Simulation summary

formula, case, functional, remark, "defect segregation energy E_seg, referenced to the same defect in bulk silicon (negative if bound) [eV]"
diffusion of the Ge interstitial or interstitialcy along the Σ5 (001) twist grain boundary in diamond-cubic Si, defect charge 0, GGA-PBEsol, not checked against measurements, -1.37